Crystal  Symmetry  System  measured  Theory  Remark  Computed bandgap [eV]
Cs2Se (cesium selenide)  Fdd2, orthorhombic  (010) surface, 14.4-Å-thick slab  -  LDA  -  1.59
Zr2TiRh3 intermetallic  Immm, orthorhombic  (001) surface, 14.6-Å-thick slab  -  r²SCAN+SOC  -  0.00
Pt3GeBi5  P31m, trigonal  (10-10) surface, 11.4-Å-thick slab  -  r2SCAN  -  0.00
Sc3Zn2Ga intermetallic  P-3m1, trigonal  (11-20) surface, 9.3-Å-thick slab  -  BEEF-vdW  -  0.00
PdPt2NiGe2 (palladium platinum nickel germanide)  P3m1, trigonal  (11-20) surface, 6.0-Å-thick slab  -  PBEsol  -  0.00
Sc3Cu4Si2 (scandium copper silicide)  P-62m, hexagonal  (10-10) surface, 16.4-Å-thick slab  -  vdW-DF2  -  0.00
ZrIrPdAl  F-43m  (110) surface, 6.7 Å film  -  HSE06  -  0.00
scheelite-type YVO4  -  -  YVO4 (I41/amd): band gap 3.5 eV  r²SCAN+rVV10  -  3.16
SrPtWO6 (strontium platinum tungsten oxide)  P312, trigonal  -  -  HSE06  -  3.47
BaPdGa intermetallic  -  (110) slab, around 10 Å in thickness, indices relative to the ordered structure's axes, outermost Ba exchanged for La  -  HSE06  -  0.00
BaIr2Sn2 intermetallic  Fddd, orthorhombic  (010) surface, 8.6-Å-thick slab  -  HSE06  -  0.00
Ba3SrPt3 intermetallic  R-3, rhombohedral  -  -  rev-vdW-DF2  -  0.00
WAl2 intermetallic  Fmmm, orthorhombic  -  -  TM  -  0.00
La2NiS  Cmcm  (001) surface, 8.2 Å film  -  HSE06  -  0.00
Al2SiS  I-42d, tetragonal  (110) surface, 3.9-Å-thick slab  -  HSE06  -  1.99
YZr2Ga intermetallic  -  (110) slab, around 8 Å in thickness, indices relative to the ordered structure's axes, outermost Zr exchanged for Ta  -  HSE06  -  0.00
CdZn2S2Se  P6_3mc, hexagonal  (10-10) surface, 6.8-Å-thick slab  -  HSEsol  -  2.74
TaTe5 (tantalum telluride)  Cmcm, orthorhombic  two-dimensional crystal, 1L  -  rVV10  -  0.00
Sr4Ni3PdSe8  C2/m  -  -  r2SCAN  doubtful: the gap is so narrow that the bands may be crossed or inverted  0.08
ordered CoSn0.5Ge0.5  P2_1/c, monoclinic  -  -  HSE06  -  0.00
Ti2PtAgAl2 intermetallic  P-6m2, hexagonal  -  -  r²SCAN+SOC  -  0.00
MgAu2Bi intermetallic  P4/mmm, tetragonal  (110) surface, 7.3-Å-thick slab  -  HSE06  -  0.00
Ca3PdCu intermetallic  P2_1/m, monoclinic  (010) surface, 6.3-Å-thick slab  -  HSE06  -  0.00
Au2SiTe4  I-42m, tetragonal  (101) surface, 5.2-Å-thick slab  -  HISS  -  0.00
VW2GeSi5  I4mm  (110) surface, 9.0 Å film  -  HSE06  -  0.00
MgSc5Ir4  P4/mmm  -  -  HSEsol  -  0.00
CaYRh4Sn2 intermetallic  P-6m2, hexagonal  (11-20) surface, 11.1-Å-thick slab  -  HSE12  -  0.00
ordered GaP0.75Sb0.25  I-42m, tetragonal  (100) surface, 5.6-Å-thick slab  -  PBEsol  doubtful: the cells may differ in a second way, such as a distortion that only some of them made, so their differences needn't come from the stated change  0.00
alpha-CsReO4  I41/amd  -  -  r2SCAN  -  4.60
ordered In0.25Ga0.75P  Pm-3m, cubic  -  -  MN12-SX  -  0.00
Ti2IrSi2 (titanium iridium silicide)  P4/mbm, tetragonal  (100) surface, 9.1-Å-thick slab  -  LDA  -  0.00
TaAu2Cu intermetallic  P4/mmm, tetragonal  (110) surface, 4.1-Å-thick slab  -  HSE06  -  0.00